HSE06@PBE run on BiSbTe3 in R3m, sheet, 1 layer (remark: doubtful) finished: valence band maximum below the vacuum level = 5.30 eV
LDA run on β-GaS in P6₃/mmc, freestanding sheet, 3 layers finished: cleavage energy E_cl = 0.14 J/m²
GGA-PBE run on GaSe, Si on the Ga site (Si_Ga) in a sheet, under +2% of biaxial strain in its plane, 1 in 18 (remark: doubtful: it includes the strain energy of another functional's geometry) finished: ΔE_sub = 1.72 eV
revPBE+SOC run on Hf₂Cd in I4/mmm finished: electronic density of states near the Fermi level (within about 0.2 eV) = 0.700 states/eV per atom, avg. Fermi velocity v_F = 3.210 10⁵ m/s